First-principles data

* Ca2Zn4InGe3 (P-4m2): r2SCAN modulus of rigidity 32.3 GPa, modulus of elasticity in tension 83.2 GPa, Poisson's ratio ν 0.29, ρ 5.64 g/cc, bulk modulus −V(∂P/∂V) 65.6 GPa, universal anisotropy 0.26
* YMg2Au8 (C2/m): r2SCAN 4d-projected local density of states at the Fermi level per eV per yttrium atom 0.47, 5d-projected local density of states at the Fermi level per eV per gold atom 0.054
* VCoRh (Cm): r2SCAN mean V Bader volume 9.5 Å³, mean Co Bader volume 11.8 Å³, mean Rh Bader volume 16.4 Å³
* EuAuAl (Pnma): r2SCAN elastic constant C11 117 GPa, elastic constant C12 42.6 GPa, elastic constant C13 56.9 GPa, elastic constant C22 122 GPa, elastic constant C23 57.7 GPa, elastic constant C33 92.4 GPa
* TaNb8 (I4/mmm): r2SCAN DOS(EF) (with SOC) 1.40 per eV per atom, cohesive energy with SOC 6.48 eV/atom
* skutterudite TbRu4P12: r2SCAN asymmetry parameter η of the P EFG tensor 0.59
* Y2NiSn2 (C2/m): r2SCAN saturation magnetization 0.057 T, spin polarization of the density of states at the Fermi level 50 %
* Cu3Ag (C2/c): r2SCAN intraband plasma frequency 8.27 eV, rms band velocity at the Fermi level 11.0 ×10⁵ m/s, ρλ 8.20 ×10⁻¹⁶ Ω m², minimum unscreened plasma frequency 7.81 eV, max. plasma freq. 8.59 eV, product of resistivity and electron mean free path along the most favourable axis 7.65 ×10⁻¹⁶ Ω m²
* NaTe6 (C2/c): r2SCAN+rVV10 electronic DOS at the Fermi energy 0.13 per eV per atom
* RbSc3F10 (Pmma): r2SCAN electron m* (∥ a) 1.6 m_e, electron m* (∥ c) 4.7 m_e, electron effective mass along the b axis 5.2 m_e
* Hf4C3P (R-3m): r2SCAN volume 13.8 Å3/atom
* C16H14N2O2S (P-1): r2SCAN+rVV10 electric field gradient Vzz at S -23.2 ×10²¹ V/m², asymmetry parameter η of the S EFG tensor 0.81, magnitude of CQ(S) 38.8 MHz, highest S NQR frequency 21.4 MHz